Calculated properties

r²SCAN gives substitutional Mn on the Ti site (Mn(Ti)) in antiferrodistortive TiSrO₃ (net spin 4 μB at charge -1 and 5 μB at charge -2) (remark: one charge would lose its carrier to a band; depends on the cell's size; may include a distortion of the host itself) a generalized coordinate change ΔQ, charge states -1/-2 of 5.12 amu^½ Å and a maximum displacement of any atom between the q = -1 and q = -2 geometries of 0.27 angstrom. RPBE//r²SCAN+rVV10 predicts that the etch step Cl(g) → Cl (on its neighbour Si), with the surface's Si-Si parted (the first reaction of Cl• near the Si-Si back bond of (*Si)2(*SiH)SiCl) on Si(100)-(2×1), with one H on each dimer atom (1.18 nm² cell) (remark: r2SCAN+rVV10 missed its lab check on barriers; a barrierless path may exist; another bond may react more easily; its electronic state is in doubt; semilocal DFT tends to lower or remove radicals' barriers; the etchant has already bound at the start; the path was followed in a higher electronic state; the saddle covers only part of the step; the saddle may be that of another motion) has a reverse reaction barrier of 0.12 eV. PBEsol on r²SCAN geometries predicts that one impact of a neutral 25 eV Ar atom on SiO₂ α-quartz (0001) surface with 9.7 geminal SiOH per square nanometre after addition of 2.8 HCl per square nanometre (incident along the normal, on a line that passes 1.88 Å from Cl 2.1 Å above the top and 0.48 Å from H 0.6 Å above the top, slab at 0 K, at the moment of the greatest force on the projectile) (remark: not checked against measurements; one trajectory, not a mean) has a potential energy relative to the slab at rest and the projectile at infinity of 7.48 eV. PBEsol on HSE06 geometries predicts that a F–Ge defect pair (F(O)–Ge(Y)) in cubic Y₂O₃ (Ia3̄) (charge -1, spin 1/2, on the Y site with 6 O at a mean 2.28 Å, about C1 symmetry, nucleus: O with 1 Ge at 1.89 Å and 3 Y at 2.25 to 2.40 Å, 1.89 Å from the atom with the most spin) has a Fermi contact hyperfine coupling a_iso of ¹⁷O of 0.20 MHz, an axial component of the ¹⁷O hyperfine tensor, (A∥ − A_iso)/2 of -6.30 MHz, an e²qQ/h for ¹⁷O of -2.71 MHz and a N↑ − N↓ in the atom's Voronoi cell of 0.050 electrons. r²SCAN-D4/SMD//B3LYP-D4 with no outer waters predicts that the aqueous conversion of [Cd(C2H3N3)2(H2O)4]²⁺ (octahedral, singlet, ligand bound by 2 ring N, protonated at ring N ×2) to [Cd(C2H3N3)2(H2O)3]²⁺ (trigonal bipyramidal, singlet, ligand bound by 2 ring N, protonated at ring N ×2) (balanced by liquid water; ligand, in any protonation state: 1,2,4-triazole) (remark: not checked against measurements) has a ΔG° at 25 °C of 14.0 kJ mol⁻¹. RPBE//rev-vdW-DF2 predicts that the Langmuir–Hinshelwood step ZrCpCl3* + AlCl₂* → ZrCpCl2* + AlCl₃* on D0_23-type ZrAl₃(110) with Al termination (remark: this method puts whole depositions too far uphill) has a reaction energy at infinite separation of the adsorbed species of -0.57 eV. r²SCAN+rVV10 gives the reaction Ti(OiPr)4 → Ti(OiPr)3* + OiPr* (dissociative adsorption) on bare wurtzite ZnO(10-10) (1.34 nm² cell) (remark: crowded by its periodic images) a QTAIM (Bader) charge of the reacting Zn atom at the transition state of 1.30 e and a QTAIM (Bader) charge of the reacting Ti atom at the transition state of 2.28 e. r²SCAN molecular dynamics gives one impact of a neutral 50 eV Ar atom on structurally rearranged amorphous Si₃N₄ surface bearing NH₂ and NH groups (incident at 55° from the normal, on a line that passes 1.34 Å from H 2.4 Å below the top and 1.36 Å from N 3.0 Å below the top, slab at 0 K, depths below the host's highest atom, negative above it) (remark: one trajectory, not a mean; a learned potential made the glass) a depth of the incident particle at 0.8 fs of -0.64 angstrom, a depth of the incident particle at 5 fs of -0.26 angstrom, a depth of the incident particle at 9.2 fs of 0.11 angstrom, a depth of the incident particle at 13.4 fs of 0.48 angstrom, a depth of the incident particle at 17.6 fs of 0.84 angstrom and a depth of the incident particle at 22 fs of 1.19 angstrom. DLPNO-CCSD(T)/CBS//B3LYP-D4 plus ωB97M-V/SMD solvation gives the aqueous oxidation of the Si-P bond of Si(OH)3-PH2 (a cluster model of phosphorus-doped silicon) by H2O2 (3 further explicit waters, etchant at 1 mol/L, multistep oxidation) (remark: this method missed its lab check; the change with temperature is unreliable; a lower path may exist) a lg(k/s⁻¹) per bond from Eyring theory at 80 °C and c(etchant) = 1 mol/L of -5.0. transition-state theory on PBEsol gives an individual hafnium adatom on the surface of monolayer 1T-ZrS₂ (remark: the same calculation in r2SCAN+rVV10 missed its lab check on barriers; the prefactor is assumed, and may be tenfold off) a per-path rate constant for hopping in the lowest-barrier direction at 25 °C of 0.00013 s⁻¹, a per-path rate constant for hopping in the lowest-barrier direction at 100 °C of 0.36 s⁻¹, a per-path rate constant for hopping in the lowest-barrier direction at 250 °C of 3400 s⁻¹ and a per-path rate constant for hopping in the lowest-barrier direction at 400 °C of 570000 s⁻¹. r²SCAN gives polar orthorhombic (Pca21) HfO₂ with Gd on 6.25% of the cation sites and compensating vacancies on 1.56% of the O sites ((001) film at +1% biaxial strain, one quasi-random Hf30Gd2O63 cell, uniform polarization reversal with the polar and spacer layers swapping roles) (remark: the same calculation in r2SCAN+rVV10 missed its lab check; real films switch at far lower fields) an intrinsic coercive field from the maximum slope of the switching path, forward of 17.5 MV/cm and an intrinsic coercive field from the maximum slope of the switching path, backward of 18.0 MV/cm. r²SCAN+rVV10 gives polar orthorhombic (Pca21) Hf₀.₇₅Zr₀.₂₅O₂ with Sc on 6.25% of the cation sites and compensating vacancies on 1.56% of the O sites (stress-free, one quasi-random Hf23Zr7Sc2O63 cell) a d_polar, anion average, referenced to fluorite sites of 0.272 angstrom. harmonic transition-state theory on r²SCAN+rVV10//rev-vdW-DF2 predicts that the reaction AlH(CH3)2* → Al(CH3)2* + H* on Al-terminated Al3Ti(110) precovered with 15.0 F per nm² (1.4 nm² cell) (remark: the same calculation in rev-vdW-DF2 missed its lab check on clean surfaces' barriers; the layer has a lower arrangement that the search missed; the saddle has no imaginary mode on a rigid slab; the surface itself rearranges; may include a further rebuilding of the surface; any barrier to entering the layer is left out) has a log10 of the reactive sticking coefficient at 300 °C, neglecting site blocking by the layer of -0.1. RPBE gives an ordered alloy with N on 1 of 8 As sites in GaAs (F-43m) (neutral Ga8As7N cell of symmetry F-43m, in tension along [111], other stresses relaxed) a true stress at 1% elongation of 1.10 GPa, a true stress at 2.5% elongation of 2.67 GPa, a true stress at 3.8% elongation of 3.89 GPa, a true stress at 4.4% elongation of 4.37 GPa and a true stress at 5% elongation of 4.81 GPa. rev-vdW-DF2 on r²SCAN+rVV10 geometries gives the reaction B-N + HBr → B-Br + H-N of one molecule with one B-N bond in SiBCN glass (H atomic fraction 8%, model stoichiometry Si₂₈B₂₄N₅₄C₈H₁₀) (at one 1.43 Å bond picked as typical, with the attacked B bonded to 2 N and 1 C, and the leaving N to 2 B and 1 Si at angles of 107° and 120° to the bond) (remark: barely checked against measurements; the glass is a bond-switching model; this glass's gap and easiest reactions may be those of defects; probably about 0.2 eV too low, to judge by coupled cluster on molecules; the highest of 2 saddles; the attacked bond doesn't fully break) a saddle-point energy (isolated molecule + pristine glass taken as zero) of 2.15 eV and an activation energy relative to the molecule's lowest-energy state next to the bond of 2.92 eV. r²SCAN gives a Be–H defect pair (Be(B)–Hᵢ) in c-BN (charge 0, atom: N with 1 H at 1.02 Å and 3 B at 1.56 to 1.57 Å, 1.0 Å from the defect) a QTAIM atomic charge of N in the ground state of -1.90 e and a Bader charge difference Δq of N (defective minus pristine crystal) of 0.29 e. r²SCAN+rVV10 predicts that a bilayer of H-MoSeTe (Se-Mo-Te from the bottom) in AbA CbC stacking (sites lettered from the bottom, anions in capitals) (remark: not checked against measurements) has a relative stacking energy (AbA BaB set to zero) of 26.55 meV per unit cell, a dipole potential step (upper vacuum relative to lower vacuum) of 1395.9 mV and a bottom-to-top interlayer electron transfer Δn of 5.63 ×10¹² cm⁻². RPBE gives a single Sb adatom at a square-microfacet (A-type) step on the Pd(111) surface (remark: not checked against measurements; the slab's magnetism may be an artefact) an E_ads at the step foot (vs. free atom, negative = bound) of -4.629 eV. B3LYP-D4/C-PCM with no outer waters predicts that aqueous [Zr(C9H6NO)(OH)3(H2O)] (distorted octahedral, singlet, ligand bound by 1 phenolic O and 1 ring N; ligand, in any protonation state: 8-hydroxyquinolinate) has an O-H bond distance (most positive H) of 0.971 angstrom, a zero-point vibrational energy of 498.9 kJ mol⁻¹ and a Zr coordination number of 6. r²SCAN gives a Ga atom (bonded to 4 O; 2.89 Å from the defect) at an O vacancy holding one H (charge +1; as H on metal; the missing O was bonded to 2 Ga and 1 Zn; nearest metals Ga at 1.7 Å, Ga at 2.2 Å, Zn at 2.7 Å, Ga at 2.9 Å and Ga at 3.5 Å) in amorphous phase of In-Ga-Zn-O with 1:4:1 cation stoichiometry (remark: not checked against measurements; a learned potential made the glass; without the cell's charged background, about 0.2 eV higher per unit of positive charge; with the core hole its sign may differ) an initial-state Ga 1s core-level shift (CLS) from the mean Ga binding energy in the defect-free film of -0.12 eV and an initial-state gallium 1s core-electron binding energy minus that of the same atom without the defect of 0.09 eV. TASK on r²SCAN geometries gives InN (space group P63mc) doped with 2.0×10²¹ cm⁻³ Si (6.25% of the In sublattice) (periodic array of neutral dopants, at the undoped r2SCAN lattice, no spin-orbit coupling) (remark: not checked against measurements) an EF − EC of 1.965 eV. r²SCAN+rVV10 gives the band of the rock of CH2 bonded to C and Ru (mixed with the rock of CH3 bonded to C; C-C stretch of CH3 bonded to C; the higher in wavenumber of 2 such; one mode per cell) at the reacting site after the step Ru(dmbd)(CO)3 → Ru(dmbd)(CO)2* + CO* (dmbd = 2,3-dimethylbutadiene) on clean (110) surface of molybdenum (1.1 nm² cell) (remark: the product may have lower forms) a relative contribution of the named vibration to the band of 34 %. harmonic transition-state theory on RPBE//rev-vdW-DF2 gives the reaction Sc(N(CH3)2)3* → Sc(CH3NCH2)(N(CH3)2)2* + H* on Al/Sc-terminated Al3Sc(111) precovered with 3.4 CH3CH(CH2)CH3 per nm² (2.03 nm² cell) (remark: may be too fast, as any rise to the separated fragments isn't counted) a log10 of the reactive sticking coefficient at 300 °C, neglecting site blocking by the layer of -49.2. r²SCAN gives antipolar orthorhombic (Pbca) Hf0.5Zr0.5O2 with Sr on 3.12% of the cation sites and compensating vacancies on 1.56% of the O sites (clamped to the polar phase's (001) plane at -3% biaxial strain, in its own lowest orientation, one quasi-random Zr16Hf15SrO63 cell) (remark: not checked against measurements) a pseudocubic short-axis length of 4.905 angstrom, a median of the three pseudocubic lattice parameters of 5.119 angstrom and a longest pseudocubic axis of 5.315 angstrom. PBEsol on HSE06 geometries gives Al on Zr's site next to C on O's site in monoclinic ZrO2 (P21/c) (charge 0, spin 1/2, on the O site with 3 Zr at a mean 2.09 Å, about C1 symmetry) (remark: this charge is never the stable one) a combined contribution of all aluminum atoms to the net spin magnetisation of 0.01 electrons, a combined contribution of all carbon atoms to the net spin magnetisation of 0.66 electrons, a combined contribution of all oxygen atoms to the net spin magnetisation of 0.24 electrons and a combined contribution of all zirconium atoms to the net spin magnetisation of 0.09 electrons. r²SCAN+rVV10 predicts that an O vacancy near the interface of amorphous Al₂O₃ on one-layer WSe₂ (1.7 Å into the amorphous Al2O3 from interface 1, total charge 0, reaction: the O vacancy + H2 → 2 H on its cations) (remark: one path at one site in one model; may include a change elsewhere in the stack; not checked against measurements) has an EIS − E(site⁰) − E(H₂, gas) of 0.35 eV, a ΔETS vs. neutral site + H₂(g) of 1.29 eV and an EFS relative to neutral site + H₂(g) of -0.52 eV. rev-vdW-DF2 predicts that the band of the C-C stretch of CH3 bonded to C (mixed with the rock of CH3 bonded to C; bend of CH bonded to two C and Ru; the lower in wavenumber of 2 such; one mode per cell) at the reacting site after the step O-H* + Ru(EtCp)(dmpd) → O-Ru(EtCp)* + Hdmpd (dmpd = 2,4-dimethylpentadienyl) on hydroxylated (1̄11)-oriented monoclinic HfO₂ surface with 2.3 × 10¹⁴ terminal and 2.3 × 10¹⁴ bridging OH per cm² (1.3 nm² cell) (remark: the product may have lower forms) has an average bond length for the stretching mode of 1.527 angstrom. HSE06 on r²SCAN geometries gives a Zn atom (with a share of the trapped electrons; neighbours O at 1.91, 1.98 and 2.33 Å; nearest metal Ga at 2.50 Å; 1.72 Å from the defect) at an O vacancy (charge 0; the missing O was bonded to 1 In, 1 Ga and 2 Zn; nearest metals Ga at 1.5 Å, Zn at 1.7 Å, Zn at 2.1 Å, In at 2.4 Å and Zn at 3.4 Å) in amorphous phase of In-Ga-Zn-O with 4:2:3 cation stoichiometry (remark: such values missed their lab check; a learned potential made the glass; the sign means little, as η is near 1) a C_Q(⁶⁷Zn) of 30.0 MHz and a η (EFG) of 0.94. r²SCAN with half a core hole predicts that an O atom (of a hydroxyl; neighbours Zn at 2.02 Å (which has 4 O), Ga at 2.03 Å (5 O), In at 2.30 Å (6 O); H at 0.971 Å; 0.97 Å from the defect) at interstitial H (charge +1; as a hydroxyl; nearest metals Ga at 2.4 Å, In at 2.5 Å, Ga at 2.5 Å, Zn at 2.6 Å and Ga at 2.9 Å) in amorphous phase of In-Ga-Zn-O with 2:2:1 cation stoichiometry (1 eV broadening, energy scale calibrated to ZnO's measured peak) (remark: not checked against measurements; a learned potential made the glass) has an O K-edge XAS peak cross-section (1st of 4 peaks) of 1.66 Mb, a σ_abs at O K-edge peak 2 of 4 of 1.10 Mb, an O K-edge NEXAFS cross section at the 3rd of 4 maxima of 0.53 Mb and a cross section at the 4th of 4 maxima in the O K-edge XANES of 0.52 Mb. r²SCAN on HSE06 geometries predicts that substitutional Si on the La site (Si(La)) in hexagonal La₂O₃ (charge 0, spin 1/2, about Cs symmetry, nucleus: La with 7 O at 2.35 to 2.76 Å, 4.06 Å from the atom with the most spin, mean of 2 alike) (remark: this charge is never the stable one; probably depends on the cell's size) has a N↑ − N↓ in the atom's Voronoi cell of 0.004 electrons. HSE gives Ca on Ga's site next to Ge on Ga's site in wurtzite GaN (P63mc) (charge +1, spin 1/2, about C1 symmetry, nucleus: Ga with 4 N at 1.92 to 1.98 Å, 1.98 Å from the atom with the most spin) a CQ(⁶⁹Ga) of 26.5 MHz, a quadrupole asymmetry parameter of 0.27, a N↑ − N↓ in the atom's Voronoi cell of -0.006 electrons, a spin-up minus spin-down s occupation in the atom's PAW sphere of -0.005 electrons, a PAW-sphere p spin population of the atom of -0.011 electrons and a d-orbital spin population in the atom's PAW sphere of 0.009 electrons. LC-ωPBE-D3(BJ)/SMD//B3LYP-D4 gives the wet-etch step in which H₃PO₄ in water breaks the Si-C bond of the SiC or SiCO model cluster SiF₃-CH₂SiH₃ (3 further explicit waters, etchant at 1 mol/L, associative path) (remark: this method missed its lab check; the change with temperature is unreliable) a lg(k/s⁻¹) per bond from Eyring theory at 80 °C and c(etchant) = 1 mol/L of -10.7 and a lg(k/s⁻¹) per bond from Eyring theory at 160 °C and c(etchant) = 1 mol/L of -8.3.